the gas-phase dissociative ionization e⁻ + TaCl5(thf) → TaCl4(thf) + Cl⁺ + 2 e⁻, thf: tetrahydrofuran by ωB97M-V//ωB97X-D3(BJ) (remark: not checked against measurements) → thermochemical threshold energy at 0 K 16.56 eV
PtSi (space group Pnma, orthorhombic), (001)-oriented surface, outer planes as cut: Si/Pt/Pt/Si at depths of 0.0/0.7/1.3/2.0 Å, axes: 5.7 × 3.6 × 6.0 Å by RPBE//rev-vdW-DF2 (remark: not checked against measurements) → work function 4.66 eV [observed: PtSi (Pnma): work function = 4.97 eV]
reaction Co(Cp)* → Co(cyclo[CCHCHCHCH])* + H* on Co/Si-terminated CoSi(100) precovered with 13.7 Si per nm², simulation cell of 1.17 nm² in the surface plane by RPBE//rev-vdW-DF2 (remark: the surface itself rearranges; the layer rearranges into a higher form than its reference, and a lower one may exist) → activation barrier from the adsorbed reactant 2.03 eV
monoclinic HfO2 (space group P21/c, monoclinic), Mo substituting for Hf, charge -3, spin 1/2, about C1 symmetry, nucleus: O with 3 Hf at 2.09 to 2.19 Å and 1 Mo at 2.17 Å, 2.17 Å from the atom with the most spin by r2SCAN on HSE06 geometries (remark: this charge is never the stable one; in a test radical the isotropic part was over 25% off the all-electron value) → isotropic ¹⁷O hyperfine coupling a -1.18 MHz, axial ¹⁷O hyperfine coupling b (A∥ = a + 2b) -3.28 MHz